Calculated properties

Formula & System & Theory & Remark & Result \\
\hline
BH$_3$* → BH$_2$* + H* on Mo(110) already carrying 2.7 × 10¹⁴ N(CH$_3$)$_2$/cm² & 1.12 nm² cell & optB88-vdW//rev-vdW-DF2 & the same calculation in rev-vdW-DF2 missed its lab check on clean surfaces' barriers & activation barrier from the adsorbed reactant 0.32 eV; reverse activation barrier from the separately adsorbed products 0.55 eV; energy of the transition state less that on the clean surface, both relative to the gas -0.16 eV \\
elementary step O$_2$* → 2O* on Rh(211) with a Cl precoverage of 5.6 × 10¹⁴ atoms/cm² & 1.07 nm² cell & r2SCAN+rVV10//rev-vdW-DF2 & the same calculation in rev-vdW-DF2 missed its lab check on clean surfaces' barriers; an adsorbed state may be short-lived; the saddle is mainly another motion than the bond's breaking; the slab's lower magnetic state isn't used & activation barrier from the adsorbed reactant 0.10 eV \\
Ir(acac)(CO)$_2$* → Ir(acac)(CO)* + CO* on Ir(111) with 23.0 B per nm² preadsorbed & 1.61 nm² cell, acac: acetylacetonate & optB88-vdW//rev-vdW-DF2 & the same calculation in rev-vdW-DF2 missed its lab check on clean surfaces' barriers; the layer has a lower arrangement that the search missed; the barrier may be far too high, as the path may not begin at the reactant's lowest pose; the surface itself rearranges; the search may have missed a lower arrangement of the layer & activation barrier from the adsorbed reactant 0.64 eV; energy of the transition state relative to the gas-phase reactant -1.91 eV \\
reaction Ru(EtCp)(dmpd)* → Ru(EtCp)* + dmpd* on Ru(0001) precovered with 7.5 CO per nm² & 1.59 nm² cell, dmpd: 2,4-dimethylpentadienyl & optB88-vdW//rev-vdW-DF2 & the same calculation in rev-vdW-DF2 missed its lab check on clean surfaces' barriers; the barrier may be too high, as the path starts above the reactants' lowest state; DFT didn't follow the whole path & activation barrier from the adsorbed reactant 1.86 eV \\